Relaxed structures from a DFT study of amorphous Ir24Ta36N40; melt-quenched

They can include metastable forms, forms that only their symmetry keeps from distorting, and reference structures, such as a clean host or a free molecule. Many lattices were held, and may come from another functional. Learned potentials proposed many of the starting structures, and made any amorphous part.

A cell of the glass (34 Ir, 56 N and 50 Ta atoms), relaxed in PBEsol with its volume free:
140
Lattice="12.2903 0 0 0 12.2903 0 0 0 12.2903" pbc="T T T"
Ta 5.954 10.223 0.049
Ta 2.095 10.961 0.196
N 0.074 11.85 0.2
N 3.294 7.094 0.33
Ir 9.171 3.524 0.355
Ir 7.162 1.868 0.464
Ir 5.172 3.484 0.688
Ir 3.265 5.152 0.733
N 12.026 7.644 0.729
Ta 4.509 0.757 0.856
Ta 0.819 1.502 1.157
N 0.196 3.505 1.168
Ta 1.663 8.042 1.187
Ir 8.065 7.962 1.177
Ta 12.031 5.532 1.289
Ir 9.495 0.762 1.365
Ta 4.914 7.715 1.42
Ir 9.296 10.288 1.529
N 1.01 9.898 1.609
N 1.595 6.017 1.828
Ir 7.019 12.037 1.859
Ir 3.044 2.752 2.017
Ta 7.178 4.415 1.988
Ir 9.368 5.983 1.983
N 11.369 1.021 2.202
Ta 10.812 3.011 2.248
Ta 11.69 11.251 2.174
Ir 2.553 0.054 2.401
N 3.235 8.472 2.64
Ir 6.597 9.53 2.582
Ir 5.516 1.963 2.94
N 10.966 5.056 2.934
Ir 6.365 6.751 3.135
Ir 4.619 4.721 3.16
Ir 4.942 11.452 3.273
Ta 8.105 1.923 3.402
Ta 2.072 10.03 3.467
Ta 2.348 6.068 3.693
Ta 8.646 8.188 3.735
N 0.018 10.155 3.774
Ir 8.738 11.678 3.79
N 7.679 4.024 3.908
Ir 1.503 1.72 4.023
N 9.97 2.837 4.105
Ta 4.716 8.824 4.302
Ta 9.589 4.876 4.427
N 0.708 7.068 4.362
N 10.565 11.747 4.644
N 3.755 10.582 4.729
N 4.742 1.761 4.818
Ta 3.248 3.293 4.814
N 1.707 4.731 4.995
N 8.538 6.526 5.008
N 3.414 7.305 5.003
Ta 12.123 8.56 5.124
N 10.074 8.786 5.068
Ta 3.273 0.251 5.215
Ta 6.268 0.362 5.185
N 0.088 1.129 5.214
Ir 7.127 9.979 5.17
Ta 10.379 1.34 5.352
N 7.668 1.809 5.469
Ta 4.718 5.906 5.489
Ta 0.168 11.313 5.499
N 1.532 9.578 5.565
Ta 7.105 3.779 5.799
Ir 6.838 7.388 5.761
N 10.919 5.482 5.89
Ta 0.701 5.952 6.241
Ta 9.485 10.796 6.242
Ta 9.849 7.276 6.426
N 8.823 4.082 6.548
N 1.803 12.054 6.549
Ta 2.788 8.44 6.719
N 3.746 4.525 6.834
N 9.471 0.53 6.915
N 6.314 5.644 6.886
N 11.788 7.755 6.946
Ir 5.306 9.218 6.883
Ta 1.024 1.627 6.989
N 11.447 10.439 6.983
N 11.385 2.431 7.057
Ir 3.226 2.602 7.271
N 6.068 2.72 7.314
N 2.255 6.674 7.329
Ta 10.642 4.197 7.424
Ir 6.958 11.31 7.434
Ta 7.742 1.531 7.609
Ir 8.037 8.977 7.591
Ir 5.019 0.854 7.651
N 0.419 4.852 7.875
Ta 5.34 4.431 8.184
N 3.779 11.704 8.293
N 9.446 7.715 8.368
N 1.822 9.325 8.364
Ta 10.625 1.079 8.512
Ta 5.852 7.383 8.52
Ta 1.883 11.338 8.49
N 0.427 0.579 8.588
Ta 10.859 9.244 8.607
Ta 2.546 5.1 8.707
N 9.058 2.414 8.936
Ir 3.873 9.392 9.06
N 10.359 4.957 9.2
N 4.474 6.056 9.302
Ir 8.955 10.9 9.276
Ir 8.094 7.029 9.642
N 4.044 3.673 9.738
Ta 12.216 5.734 9.689
Ir 6.441 9.798 9.742
Ir 6.797 0.231 9.757
N 6.639 3.954 9.77
N 1.806 6.766 9.894
Ta 8.593 4.433 10.023
N 11.562 7.683 9.967
Ta 1.082 8.668 10.101
N 12.004 10.242 10.069
N 10.353 12.23 10.141
N 11.232 2.119 10.26
N 1.349 4.209 10.271
Ta 4.252 11.846 10.254
Ta 5.673 2.278 10.545
N 2.104 11.772 10.525
Ta 0.244 0.428 10.631
Ta 3.62 7.379 10.647
Ta 9.139 1.596 10.887
Ta 5.584 5.209 11.042
N 3.961 1.376 11.2
Ta 2.87 3.223 11.31
Ir 8.694 9.111 11.306
Ta 12.054 3.442 11.362
Ir 6.228 7.764 11.434
N 1.264 1.938 11.517
N 11.534 5.465 11.594
Ta 10.608 10.814 11.563
N 2.154 9.047 11.719
Ta 10.624 7.322 11.751
Ir 8.079 11.676 11.827
Ir 8.029 5.819 12.052
N 4.183 11.096 12.218

A cell of the glass (34 Ir, 56 N and 50 Ta atoms), relaxed in PBEsol with its volume free:
140
Lattice="12.3376 0 0 0 12.3376 0 0 0 12.3376" pbc="T T T"
Ta 5.849 6.432 0.019
Ta 11.183 0.986 0.292
Ir 5.982 12.045 0.301
N 7.859 6.836 0.425
Ta 9.156 8.458 0.384
Ir 4.213 2.39 0.53
Ir 0.315 11.169 0.749
Ta 0.309 8.585 0.919
Ir 8.348 0.968 1.027
Ta 0.7 3.35 0.993
N 10.872 7.774 1.113
Ir 1.629 1.081 1.29
N 7.441 2.845 1.297
N 11.117 2.839 1.259
Ta 4.892 9.626 1.329
Ta 9.314 3.667 1.48
Ta 3.882 4.866 1.544
Ir 2.802 7.965 1.55
N 1.809 4.957 1.616
Ir 10.236 11.346 1.646
N 6.004 5.267 1.867
Ir 3.983 12.215 1.869
N 9.46 5.373 2.371
N 8.595 8.28 2.45
Ir 2.156 10.39 2.404
Ta 6.154 1.663 2.458
Ta 7.642 6.414 2.523
Ta 7.485 11.24 2.523
N 4.558 3.067 2.568
N 0.685 7.588 2.617
Ir 10.442 1.525 2.801
Ta 10.932 6.681 2.791
Ir 5.045 6.937 2.756
Ir 6.68 8.93 3.157
Ta 0.266 12.219 3.245
Ta 3.082 1.89 3.274
N 9.23 10.941 3.412
Ir 0.517 2.507 3.65
N 3.763 5.51 3.557
Ta 1.742 5.019 3.695
N 12.041 5.343 3.71
N 6.654 0.124 3.84
Ir 4.045 9.06 3.779
Ta 5.533 4.433 3.99
N 6.643 2.664 4.21
N 9.389 2.724 4.152
N 7.523 5.148 4.245
Ta 1.376 8.481 4.215
N 1.138 10.535 4.196
Ta 9.26 9.069 4.331
N 10.578 7.56 4.462
N 2.23 3.281 4.581
N 4.027 0.895 4.742
Ta 3.001 11.464 4.742
Ir 10.439 11.884 4.668
Ir 5.76 10.802 4.785
N 1.796 6.565 5.122
N 7.737 8.125 5.162
Ta 3.722 7.003 5.348
Ta 10.881 2.223 5.408
Ta 8.122 3.447 5.428
Ta 12.134 6.372 5.442
Ta 5.947 1.147 5.461
Ir 0.929 0.814 5.718
N 4.63 3.285 5.747
N 5.205 5.657 5.72
Ta 7.021 6.38 5.828
N 0.174 8.485 5.949
Ta 0.024 10.551 5.974
Ir 0.891 3.547 6.138
Ir 4.041 9.569 6.326
Ta 3.145 1.88 6.365
N 6.752 11.531 6.44
N 9.829 3.345 6.722
Ir 9.741 10.319 6.667
Ta 7.225 9.36 6.793
N 7.291 2.023 6.914
N 7.807 5.039 6.948
N 10.812 6.276 6.985
Ta 3.953 4.602 7.128
Ta 8.362 0.228 7.203
Ir 11.008 0.283 7.181
N 4.807 0.918 7.214
Ir 2.398 11.42 7.29
Ta 11.077 8.222 7.42
N 1.545 4.959 7.455
N 3.674 6.653 7.482
N 6.463 7.46 7.54
N 9.014 8.683 7.742
Ta 9.713 4.969 7.825
Ta 5.197 11.401 7.948
Ir 11.498 2.717 8.06
N 3.449 2.865 8.227
Ta 5.686 2.32 8.347
Ta 4.714 8.331 8.323
Ir 1.001 0.837 8.491
N 5.381 4.375 8.597
Ta 2 6.471 8.645
Ta 1.353 9.519 8.615
N 0.304 7.661 8.717
Ta 6.594 5.954 8.829
N 6.538 9.806 8.762
Ir 11.329 10.568 8.809
Ta 1.603 3.428 8.894
N 8.184 11.933 8.966
N 10.975 4.376 9.235
N 8.434 5.673 9.32
Ta 8.757 9.985 9.327
N 2.884 8.382 9.41
Ir 3.55 10.474 9.791
Ir 11.193 0.659 9.896
N 6.9 1.861 10.045
N 5.206 6.814 10.048
Ir 5.412 0.311 10.129
N 2.252 5.153 10.096
Ir 3.581 2.254 10.248
Ta 11.527 8.312 10.453
Ir 0.956 11.324 10.46
Ta 8.404 0.625 10.649
Ta 4.392 4.629 10.552
Ta 6.129 10.001 10.796
Ta 11.175 3.481 10.902
Ir 1.023 1.658 11.043
N 10.022 7.242 11
N 7.992 9.14 11.04
N 9.977 1.78 11.101
Ta 8.716 5.848 11.245
N 6.423 4.721 11.257
Ta 3.717 7.951 11.278
Ir 10.786 10.57 11.387
N 0.697 7.547 11.525
Ta 3.311 0.065 11.708
Ta 6.469 2.809 11.826
N 0.19 4.613 11.82
N 9.557 4.268 11.939
Ta 1.678 5.916 12.056
N 3.817 5.956 12.078
N 5.547 8.506 12.075
Ir 2.495 10.028 12.195
Ir 8.273 10.874 12.178

A cell of the glass (34 Ir, 56 N and 50 Ta atoms), relaxed in PBEsol with its volume free:
140
Lattice="12.5145 0 0 0 12.5145 0 0 0 12.5145" pbc="T T T"
Ir 8.885 3.821 0.007
Ta 5.782 6.349 0.018
N 7.842 6.58 0.02
Ta 9.728 1.346 0.057
Ir 12.51 1.958 0.089
N 2.693 4.19 0.054
Ta 11.435 4.432 0.228
N 5.812 1.444 0.284
N 5.558 4.365 0.612
N 0.531 5.67 0.77
Ta 12.125 7.545 0.79
N 5.621 8.205 0.898
N 8.207 0.559 1.044
N 10.433 6.326 1.166
N 8.985 10.023 1.217
Ir 11.443 12.304 1.2
N 0.5 9.362 1.412
Ta 4.184 0.778 1.465
Ta 3.811 3.81 1.646
Ta 7.101 9.373 1.601
Ir 2.962 10.934 1.558
N 2.53 7.269 1.744
Ir 1.441 0.669 1.785
N 8.31 3.949 1.861
Ta 8.649 5.968 1.875
N 11.724 4.109 2.285
Ta 4.352 7.634 2.344
Ir 5.583 5.354 2.516
N 7.82 7.751 2.517
Ta 12.049 2.209 2.742
Ta 0.646 5.26 2.85
N 12.51 7.261 2.829
N 3.928 9.588 2.759
Ta 10.229 10.401 2.753
Ir 0.496 10.939 2.772
Ta 8.883 0.837 2.855
N 4.089 2.246 2.864
N 5.26 12.477 2.851
N 2.402 4.349 2.952
Ta 1.573 8.593 3.127
N 6.555 10.192 3.295
N 7.33 1.776 3.502
N 10.266 2.021 3.692
Ta 7.608 3.791 3.722
N 9.173 11.659 3.922
Ta 4.743 11.028 4.049
N 8.58 5.734 4.056
Ir 11.149 12.511 4.144
Ta 5.529 1.484 4.2
N 10.695 9.067 4.173
Ir 1.257 0.74 4.367
N 0.639 2.736 4.417
Ta 2.78 2.942 4.364
Ta 7.406 7.394 4.426
Ta 11.713 7.331 4.72
Ir 3.648 8.662 4.705
N 0.256 5.583 4.815
Ir 5.097 6.61 4.754
Ta 7.625 10.727 4.829
Ir 5.416 4.04 4.916
Ir 2.266 11.032 4.876
Ta 12.148 10.24 4.98
N 0.656 8.37 5.331
N 8.489 3.271 5.49
Ta 10.298 2.194 5.717
N 7.735 8.962 5.66
Ta 0.36 3.992 5.94
Ta 9.259 5.175 5.931
N 2.526 4.054 6.03
Ir 3.424 0.577 6.105
N 10.903 4.028 6.108
N 10.47 6.799 6.193
Ir 6.108 12.254 6.181
Ta 1.864 9.267 6.703
N 11.946 1.526 6.789
Ir 4.231 10.385 6.758
Ta 0.883 0.15 6.894
Ir 5.204 2.385 6.888
Ir 4.133 4.991 6.919
Ir 6.504 6.218 6.886
N 0.214 10.728 6.861
Ir 4.001 7.573 7.08
N 9.194 1.319 7.186
Ta 7.639 2.698 7.234
Ta 6.397 8.941 7.194
Ta 2.461 2.989 7.825
Ta 8.017 12.229 7.916
N 0.637 3.834 7.993
Ta 10.621 6.999 8.145
Ir 8.345 5.055 8.179
Ta 10.852 0.95 8.406
N 11.094 8.93 8.392
N 7.497 10.238 8.401
N 10.048 11.598 8.476
N 12.482 6.584 8.639
Ta 4.709 12.251 8.614
N 1.578 9.316 8.744
Ir 5.909 4.42 8.843
N 2.984 7.2 8.845
Ta 12.378 10.332 8.81
N 0.215 12.468 8.948
Ir 2.308 0.617 9.15
Ta 9.347 9.757 9.074
Ta 3.756 9.193 9.234
Ir 5.859 7.405 9.292
Ir 4.467 2.397 9.458
Ir 8.436 7.464 9.508
Ir 6.757 0.898 9.72
N 2.872 3.673 9.69
Ta 0.112 4.746 9.683
Ta 3.687 5.595 9.772
Ta 1.195 7.532 9.776
Ir 8.195 3.066 9.88
N 5.043 10.627 9.87
Ir 10.04 4.965 10.019
Ta 6.78 9.699 10.321
Ir 10.79 2.43 10.441
N 1.709 5.713 10.525
Ir 9.339 12.47 10.498
Ir 7.431 5.356 10.812
N 8.74 10.458 10.871
N 12.185 10.467 10.953
Ta 12.266 12.486 10.953
N 2.963 9.459 11.086
N 0.213 3.38 11.229
N 11.465 5.883 11.232
Ir 4.495 0.739 11.35
Ta 2.348 2.73 11.391
Ta 6.066 3.113 11.611
N 4.075 6.377 11.551
Ta 9.699 6.908 11.689
N 0.999 7.917 11.812
Ir 2.088 0.04 11.942
Ta 4.313 10.69 11.893
Ta 1.29 9.97 12.132
Ta 7.014 12.472 12.111
N 10.735 8.522 12.154
Ta 10.273 10.438 12.186
N 6.386 10.518 12.286
Ta 2.27 6.296 12.466
